Q: What does r²SCAN-D4/SMD//B3LYP-D4 give for the NH2O⁻-induced splitting of the Si–N bond of the water-solvated silicon nitride cluster Si(NH2)3-NHSiH3 (3 further explicit waters, etchant at 1 mol/L, associative path) (remark: this method missed its lab check)?
A: The Gibbs energy of the reactant complex relative to the separated reactants (25 °C) is 11.7 kJ/mol, the Gibbs energy of the first transition state relative to the separated reactants (Si-O forms, 25 °C) is 43.2 kJ/mol, the Gibbs energy of the first intermediate relative to the separated reactants (adduct, 25 °C) is 26.8 kJ/mol, the Gibbs energy of the second transition state relative to the separated reactants (H transfer, 25 °C) is 49.7 kJ/mol, the Gibbs energy of the second intermediate relative to the separated reactants (adduct, 25 °C) is 56.7 kJ/mol and the Gibbs energy of the product complex relative to the separated reactants (25 °C) is -0.7 kJ/mol.

Task: estimate the ωB97M-V/C-PCM//B3LYP-D4 result for Si-Si scission by OH⁻(aq) (Si model cluster: SiF3-SiH3) (3 further explicit waters, etchant at 1 mol/L, associative path) (remark: this method missed its lab check).
Answer: Gibbs energy of the reactant complex relative to the separated reactants (25 °C) 41.7 kJ/mol, Gibbs energy of the first intermediate relative to the separated reactants (adduct, 25 °C) 11.8 kJ/mol, Gibbs energy of the second intermediate relative to the separated reactants (adduct, 25 °C) -75.1 kJ/mol, Gibbs energy of the third transition state relative to the separated reactants (Si-Si breaks, 25 °C) -7.5 kJ/mol, Gibbs energy of the third intermediate relative to the separated reactants (with the bond broken and a new group on the center, 25 °C) -24.6 kJ/mol and Gibbs energy of the fourth transition state relative to the separated reactants (2 H transfers, 25 °C) -22.0 kJ/mol

Task: estimate the ωB97M-V/C-PCM//B3LYP-D4 result for Ge–H bond cleavage in the germanium cluster model Ge(GeH3)2(OH)-H by OH⁻ in aqueous solution (3 further explicit waters, etchant at 1 mol/L, associative path) (remark: this method missed its lab check).
Answer: Gibbs energy of the reactant complex relative to the separated reactants (25 °C) 10.4 kJ/mol, Gibbs energy of the first transition state relative to the separated reactants (Ge-O forms and H transfer, 25 °C) 30.3 kJ/mol, Gibbs energy of the first intermediate relative to the separated reactants (adduct, 25 °C) 25.2 kJ/mol, Gibbs energy of the second intermediate relative to the separated reactants (with the bond broken and a new group on the center, 25 °C) 79.9 kJ/mol, Gibbs energy of the third transition state relative to the separated reactants (H transfer, 25 °C) 81.3 kJ/mol and Gibbs energy of the product complex relative to the separated reactants (25 °C) -12.3 kJ/mol

Task: estimate the LC-ωPBE-D3(BJ)/SMD//B3LYP-D4 result for the aqueous cleavage of the Si-Si bond of Si(GeH3)(SiH3)(OH)-SiH3 (a cluster model of SiGe) by water (3 further explicit waters, in pure water, direct path with no adduct) (remark: this method missed its lab check).
Answer: Gibbs energy of the reactant complex relative to the separated reactants (25 °C) 10.0 kJ/mol, Gibbs energy of the first transition state relative to the separated reactants (Si-O forms, Si-Si breaks and H transfer, 25 °C) 122.9 kJ/mol, Gibbs energy of the intermediate relative to the separated reactants (with the bond broken and a new group on the center, 25 °C) 110.8 kJ/mol, Gibbs energy of the second transition state relative to the separated reactants (H transfer, 25 °C) 110.2 kJ/mol and Gibbs energy of the product complex relative to the separated reactants (25 °C) -64.5 kJ/mol

Q: What does r²SCAN-D4/SMD//B3LYP-D4 give for the aqueous cleavage of the Si-O bond of Si(OH)3-OSi(OSiH3)3 (a cluster model of SiO2) by F⁻ (3 further explicit waters, etchant at 1 mol/L, associative path) (remark: this method missed its lab check)?
A: The Gibbs energy of the reactant complex relative to the separated reactants (25 °C) is 0.1 kJ/mol, the Gibbs energy of the first transition state relative to the separated reactants (Si-F forms, 25 °C) is 24.6 kJ/mol, the Gibbs energy of the intermediate relative to the separated reactants (adduct, 25 °C) is 11.5 kJ/mol, the Gibbs energy of the second transition state relative to the separated reactants (Si-O breaks, 25 °C) is 36.6 kJ/mol and the Gibbs energy of the product complex relative to the separated reactants (25 °C) is 19.3 kJ/mol.

Task: estimate the DLPNO-CCSD(T)/CBS//B3LYP-D4 plus ωB97M-V/SMD solvation result for the oxidation of the Si–Sn bond in the SiGeSn cluster model SiH3-SnH3 by H2O2 in aqueous solution (3 further explicit waters, etchant at 1 mol/L, multistep oxidation) (remark: this method missed its lab check).
Answer: Gibbs energy of the reactant complex relative to the separated reactants (25 °C) 32.8 kJ/mol, Gibbs energy of the first transition state relative to the separated reactants (Si-O forms, Si-Sn breaks and H transfer, 25 °C) 111.4 kJ/mol, Gibbs energy of the intermediate relative to the separated reactants (with the bond broken and a new group on the center, 25 °C) 91.3 kJ/mol, Gibbs energy of the second transition state relative to the separated reactants (Sn-O forms, O-O breaks and 2 H transfers, 25 °C) 121.4 kJ/mol and Gibbs energy of the product complex relative to the separated reactants (25 °C) -415.4 kJ/mol

Q: What does r²SCAN-D4/SMD//B3LYP-D4 give for the reaction Sn(CH3)(OH)2-OSn(OH)2CH3 + NH3 (aqueous Sn–O cleavage, tin-oxo resist cluster model) (3 further explicit waters, etchant at 1 mol/L, a path on which the metal first binds the new group) (remark: this method missed its lab check; includes the metal's uptake of water; the metal may hold too few waters; forms with a further bridge, which can be much lower, were left out)?
A: The Gibbs energy of the reactant complex relative to the separated reactants (25 °C) is -9.6 kJ/mol, the Gibbs energy of the first transition state relative to the separated reactants (Sn-N forms, 25 °C) is 13.3 kJ/mol, the Gibbs energy of the first intermediate relative to the separated reactants (with the bond whole and a new group other than water on the metal, 25 °C) is -19.5 kJ/mol, the Gibbs energy of the second transition state relative to the separated reactants (2 H transfers, 25 °C) is -2.0 kJ/mol, the Gibbs energy of the second intermediate relative to the separated reactants (with the bond whole and a new group other than water on the metal, 25 °C) is -33.9 kJ/mol and the Gibbs energy of the third transition state relative to the separated reactants (Sn-O breaks, 25 °C) is -10.3 kJ/mol.

Task: estimate the ωB97M-V/C-PCM//B3LYP-D4 result for the aqueous oxidation of the Si-Ge bond of SiH(GeH3)(OH)-GeH3 (a cluster model of SiGe) by HO2⁻ (3 further explicit waters, etchant at 1 mol/L, multistep oxidation) (remark: this method missed its lab check).
Answer: Gibbs energy of the reactant complex relative to the separated reactants (25 °C) -21.0 kJ/mol, Gibbs energy of the first transition state relative to the separated reactants (Si-O forms, 25 °C) 14.8 kJ/mol, Gibbs energy of the intermediate relative to the separated reactants (adduct, 25 °C) -19.0 kJ/mol, Gibbs energy of the second transition state relative to the separated reactants (Ge-O forms, Si-Ge breaks, O-O breaks and H transfer, 25 °C) 2.7 kJ/mol and Gibbs energy of the product complex relative to the separated reactants (25 °C) -462.6 kJ/mol

Task: estimate the LC-ωPBE-D3(BJ)/SMD//B3LYP-D4 result for the aqueous oxidation of the Ge-Si bond of Ge(SiH3)2F-SiH3 (a cluster model of SiGe) by peracetic acid (3 further explicit waters, etchant at 1 mol/L, multistep oxidation) (remark: this method missed its lab check).
Answer: Gibbs energy of the reactant complex relative to the separated reactants (25 °C) 20.0 kJ/mol, Gibbs energy of the first transition state relative to the separated reactants (Si-O forms and H transfer, 25 °C) 76.8 kJ/mol, Gibbs energy of the intermediate relative to the separated reactants (with the bond whole, 25 °C) 81.6 kJ/mol, Gibbs energy of the second transition state relative to the separated reactants (Ge-O forms, Ge-Si breaks, O-O breaks and H transfer, 25 °C) 103.6 kJ/mol and Gibbs energy of the product complex relative to the separated reactants (25 °C) -423.2 kJ/mol

Task: estimate the ωB97M-V/SMD//B3LYP-D4 result for the HF2⁻-induced splitting of the Si–N bond of the water-solvated silicon nitride cluster Si(NH2)3-NHSi(NH2)3 (3 further explicit waters, etchant at 1 mol/L, associative path) (remark: this method missed its lab check).
Answer: Gibbs energy of the reactant complex relative to the separated reactants (25 °C) 13.0 kJ/mol, Gibbs energy of the first transition state relative to the separated reactants (Si-F forms, 25 °C) 25.8 kJ/mol, Gibbs energy of the first intermediate relative to the separated reactants (adduct, 25 °C) -27.6 kJ/mol, Gibbs energy of the second intermediate relative to the separated reactants (adduct, 25 °C) 25.8 kJ/mol, Gibbs energy of the third transition state relative to the separated reactants (H transfer, 25 °C) 28.8 kJ/mol and Gibbs energy of the third intermediate relative to the separated reactants (adduct, 25 °C) -0.6 kJ/mol

Task: estimate the ωB97M-V/SMD//B3LYP-D4 result for the Si-O bond-breaking reaction in wet etching of borosilicate glass (modeled as a SiF3-OB(OH)2 cluster) by aqueous HF (3 further explicit waters, etchant at 1 mol/L, associative path) (remark: this method missed its lab check).
Answer: Gibbs energy of the reactant complex relative to the separated reactants (25 °C) 26.4 kJ/mol, Gibbs energy of the first transition state relative to the separated reactants (Si-F forms and H transfer, 25 °C) 29.7 kJ/mol, Gibbs energy of the first intermediate relative to the separated reactants (adduct, 25 °C) -6.8 kJ/mol, Gibbs energy of the second transition state relative to the separated reactants (Si-O forms and H transfer, 25 °C) 19.1 kJ/mol, Gibbs energy of the second intermediate relative to the separated reactants (adduct, 25 °C) -0.8 kJ/mol and Gibbs energy of the third intermediate relative to the separated reactants (adduct, 25 °C) -11.7 kJ/mol

Task: estimate the ωB97M-V/SMD//B3LYP-D4 result for the breaking of the In-As bond in a cluster model of InAs, InCl2(H2O)-AsH2, on reaction with HCl in the aqueous phase (3 further explicit waters, etchant at 1 mol/L, its parts already together, a path on which the metal first binds the new group) (remark: this method missed its lab check; includes the metal's uptake of water; the metal may hold too few waters).
Answer: Gibbs energy of the reactant complex relative to the separated reactants (25 °C) 14.5 kJ/mol, Gibbs energy of the first transition state relative to the separated reactants (In-Cl forms, 25 °C) 26.8 kJ/mol, Gibbs energy of the first intermediate relative to the separated reactants (with the bond whole and a new group other than water on the metal, 25 °C) -14.5 kJ/mol, Gibbs energy of the second transition state relative to the separated reactants (H transfer, 25 °C) 36.5 kJ/mol, Gibbs energy of the second intermediate relative to the separated reactants (with the bond whole and a new group other than water on the metal, 25 °C) -15.5 kJ/mol and Gibbs energy of the product complex relative to the separated reactants (25 °C) -3.6 kJ/mol

Q: What does r²SCAN-D4/SMD//B3LYP-D4 give for the aqueous cleavage of the Ga-O bond of Ga(OH)2(H2O)-OSn(OH)3 (a cluster model of an oxide of In, Ga, Zn or Sn, such as IGZO or ITO) by OH⁻ (3 further explicit waters, etchant at 1 mol/L, hydrolysis) (remark: this method missed its lab check; includes the metal's uptake of water; the metal may hold too few waters; forms with a further bridge, which can be much lower, were left out)?
A: The Gibbs energy of the reactant complex relative to the separated reactants (25 °C) is -120.6 kJ/mol, the Gibbs energy of the transition state relative to the separated reactants (Ga-O breaks, 25 °C) is -100.6 kJ/mol and the Gibbs energy of the product complex relative to the separated reactants (25 °C) is -102.8 kJ/mol.

Q: What does ωB97M-V/SMD//B3LYP-D4 give for the aqueous cleavage of the Si-N bond of Si(NH2)2F-NHSiH3 (a cluster model of silicon nitride) by HF2⁻ (no further explicit waters, etchant at 1 mol/L, associative path) (remark: this method missed its lab check; with so few waters the separated reactants lie too high, so the etchant seems too reactive)?
A: The Gibbs energy of the reactant complex relative to the separated reactants (25 °C) is 12.6 kJ/mol, the Gibbs energy of the first transition state relative to the separated reactants (Si-F forms, 25 °C) is 29.5 kJ/mol, the Gibbs energy of the first intermediate relative to the separated reactants (adduct, 25 °C) is 5.9 kJ/mol, the Gibbs energy of the second transition state relative to the separated reactants (H transfer, 25 °C) is 34.4 kJ/mol, the Gibbs energy of the second intermediate relative to the separated reactants (adduct, 25 °C) is 14.5 kJ/mol and the Gibbs energy of the third transition state relative to the separated reactants (Si-N breaks, 25 °C) is 27.2 kJ/mol.

Task: estimate the ωB97M-V/C-PCM//B3LYP-D4 result for Ge-H scission by OH⁻ (aq., Ge(SiH3)(OH)2-H cluster for SiGe) (3 further explicit waters, etchant at 1 mol/L, associative path) (remark: this method missed its lab check).
Answer: Gibbs energy of the reactant complex relative to the separated reactants (25 °C) 9.5 kJ/mol, Gibbs energy of the first transition state relative to the separated reactants (Ge-O forms and H transfer, 25 °C) 20.4 kJ/mol, Gibbs energy of the first intermediate relative to the separated reactants (adduct, 25 °C) 13.0 kJ/mol, Gibbs energy of the second transition state relative to the separated reactants (Ge-H breaks, 25 °C) 77.7 kJ/mol, Gibbs energy of the second intermediate relative to the separated reactants (with the bond broken and a new group on the center, 25 °C) 70.3 kJ/mol and Gibbs energy of the third transition state relative to the separated reactants (H transfer, 25 °C) 75.8 kJ/mol

Q: What does ωB97M-V/SMD//B3LYP-D4 give for the Si-O bond-breaking step in the aqueous etch of Si(OSiH3)2(CH3)-OSiH3 (cluster model of an organosilicate low-k dielectric) by water aided by ethylenediamine (3 further explicit waters, etchant at 1 mol/L, associative path) (remark: this method missed its lab check)?
A: The Gibbs energy of the reactant complex relative to the separated reactants (25 °C) is 28.2 kJ/mol, the Gibbs energy of the first transition state relative to the separated reactants (Si-O forms and H transfer, 25 °C) is 62.8 kJ/mol, the Gibbs energy of the intermediate relative to the separated reactants (adduct, 25 °C) is 41.0 kJ/mol, the Gibbs energy of the second transition state relative to the separated reactants (Si-O breaks, 25 °C) is 53.0 kJ/mol and the Gibbs energy of the product complex relative to the separated reactants (25 °C) is 18.0 kJ/mol.

Task: estimate the ωB97M-V/SMD//B3LYP-D4 result for aqueous Si–N bond cleavage in Si(NH2)2F-NHSiH3 (Si3N4 cluster model) by H2O with the assistance of NH3 (3 further explicit waters, etchant at 1 mol/L, associative path) (remark: this method missed its lab check).
Answer: Gibbs energy of the reactant complex relative to the separated reactants (25 °C) 27.3 kJ/mol, Gibbs energy of the first transition state relative to the separated reactants (Si-O forms and H transfer, 25 °C) 48.6 kJ/mol, Gibbs energy of the first intermediate relative to the separated reactants (adduct, 25 °C) 25.2 kJ/mol, Gibbs energy of the second intermediate relative to the separated reactants (adduct, 25 °C) -18.5 kJ/mol, Gibbs energy of the third intermediate relative to the separated reactants (adduct, 25 °C) 3.4 kJ/mol and Gibbs energy of the fourth transition state relative to the separated reactants (H transfer, 25 °C) 33.2 kJ/mol

Q: What does r²SCAN-D4/SMD//B3LYP-D4 give for the aqueous scission of the scandium–oxygen bond in Sc(OH)F(H2O)-OSc(OH)2(H2O) (a molecular model for Sc2O3) by HF in the presence of H3O⁺ (3 further explicit waters, etchant at 1 mol/L, its parts already together, a path on which the metal first binds the new group) (remark: this method missed its lab check; includes the metal's uptake of water; the metal may hold too few waters; forms with a further bridge, which can be much lower, were left out)?
A: The Gibbs energy of the reactant complex relative to the separated reactants (25 °C) is -141.9 kJ/mol, the Gibbs energy of the first transition state relative to the separated reactants (Sc-F forms, 25 °C) is -137.1 kJ/mol, the Gibbs energy of the intermediate relative to the separated reactants (with the bond whole and a new group other than water on the metal, 25 °C) is -186.4 kJ/mol, the Gibbs energy of the second transition state relative to the separated reactants (Sc-O breaks, 25 °C) is -141.1 kJ/mol and the Gibbs energy of the product complex relative to the separated reactants (25 °C) is -170.0 kJ/mol.

Task: estimate the LC-ωPBE-D3(BJ)/SMD//B3LYP-D4 result for the aqueous oxidation of the Si-Si bond of Si(OSiH3)(SiH3)2-SiH3 (a cluster model of silicon under its native oxide) by H2O2 (3 further explicit waters, etchant at 1 mol/L, multistep oxidation) (remark: this method missed its lab check).
Answer: Gibbs energy of the reactant complex relative to the separated reactants (25 °C) 29.9 kJ/mol, Gibbs energy of the intermediate relative to the separated reactants (adduct, 25 °C) 87.8 kJ/mol, Gibbs energy of the second transition state relative to the separated reactants (Si-O forms, Si-Si breaks, O-O breaks and H transfer, 25 °C) 128.0 kJ/mol and Gibbs energy of the product complex relative to the separated reactants (25 °C) -479.3 kJ/mol

Q: What does r²SCAN-D4/SMD//B3LYP-D4 give for the aqueous cleavage of the Si-O bond of Si(OH)3-OSi(OH)3 (a cluster model of SiO2) by OH⁻ (4 further explicit waters, etchant at 1 mol/L, associative path) (remark: this method missed its lab check)?
A: The Gibbs energy of the reactant complex relative to the separated reactants (25 °C) is -44.4 kJ/mol, the Gibbs energy of the first transition state relative to the separated reactants (Si-O forms and 2 H transfers, 25 °C) is 16.4 kJ/mol, the Gibbs energy of the intermediate relative to the separated reactants (adduct, 25 °C) is -2.6 kJ/mol, the Gibbs energy of the second transition state relative to the separated reactants (Si-O breaks, 25 °C) is 16.4 kJ/mol and the Gibbs energy of the product complex relative to the separated reactants (25 °C) is -25.7 kJ/mol.

Task: estimate the ωB97M-V/C-PCM//B3LYP-D4 result for hydrolysis of the Si–O bond of SiF3-OGe(OH)3 (a cluster model of SiGe oxide) in aqueous solution (3 further explicit waters, in pure water, associative path) (remark: this method missed its lab check).
Answer: Gibbs energy of the reactant complex relative to the separated reactants (25 °C) 11.9 kJ/mol, Gibbs energy of the first transition state relative to the separated reactants (Si-O forms, 25 °C) 21.0 kJ/mol, Gibbs energy of the first intermediate relative to the separated reactants (adduct, 25 °C) 15.6 kJ/mol, Gibbs energy of the second transition state relative to the separated reactants (H transfer, 25 °C) 28.2 kJ/mol, Gibbs energy of the second intermediate relative to the separated reactants (adduct, 25 °C) 17.5 kJ/mol and Gibbs energy of the third transition state relative to the separated reactants (H transfer, 25 °C) 27.3 kJ/mol

Task: estimate the ωB97M-V/C-PCM//B3LYP-D4 result for the attack of aqueous HF on Ge(SiH3)2(OH)–H (molecular model of SiGe) with Ge–H bond rupture (3 further explicit waters, etchant at 1 mol/L, associative path) (remark: this method missed its lab check).
Answer: Gibbs energy of the reactant complex relative to the separated reactants (25 °C) 18.0 kJ/mol, Gibbs energy of the first transition state relative to the separated reactants (Ge-F forms and 4 H transfers, 25 °C) 69.3 kJ/mol, Gibbs energy of the intermediate relative to the separated reactants (adduct, 25 °C) 2.3 kJ/mol, Gibbs energy of the second transition state relative to the separated reactants (Ge-H breaks and 4 H transfers, 25 °C) 133.0 kJ/mol and Gibbs energy of the product complex relative to the separated reactants (25 °C) -5.5 kJ/mol

Q: What does LC-ωPBE-D3(BJ)/SMD//B3LYP-D4 give for the aqueous cleavage of the In-N bond of In(OH)2(H2O)-NH2 (a cluster model of InN) by HCl (3 further explicit waters, etchant at 1 mol/L, its parts already together, a path on which the metal first binds the new group) (remark: this method missed its lab check; includes the metal's uptake of water; the metal may hold too few waters)?
A: The Gibbs energy of the reactant complex relative to the separated reactants (25 °C) is -45.0 kJ/mol, the Gibbs energy of the first transition state relative to the separated reactants (In-Cl forms, 25 °C) is -33.3 kJ/mol, the Gibbs energy of the intermediate relative to the separated reactants (with the bond whole and a new group other than water on the metal, 25 °C) is -68.6 kJ/mol, the Gibbs energy of the second transition state relative to the separated reactants (In-N breaks, 25 °C) is -20.1 kJ/mol and the Gibbs energy of the product complex relative to the separated reactants (25 °C) is -50.9 kJ/mol.

Q: What does ωB97M-V/SMD//B3LYP-D4 give for the aqueous oxidation of the Si-Si bond of SiF-Si under the dimer of a nine-atom cage cut from Si(100) and capped with H (a cluster model of silicon) by HO2⁻ (3 further explicit waters, etchant at 1 mol/L, multistep oxidation) (remark: this method missed its lab check)?
A: The Gibbs energy of the reactant complex relative to the separated reactants (25 °C) is 20.1 kJ/mol, the Gibbs energy of the first transition state relative to the separated reactants (Si-O forms, 25 °C) is 21.0 kJ/mol, the Gibbs energy of the intermediate relative to the separated reactants (adduct, 25 °C) is -20.8 kJ/mol, the Gibbs energy of the second transition state relative to the separated reactants (Si-O forms, Si-Si breaks and O-O breaks, 25 °C) is -5.8 kJ/mol and the Gibbs energy of the product complex relative to the separated reactants (25 °C) is -529.7 kJ/mol.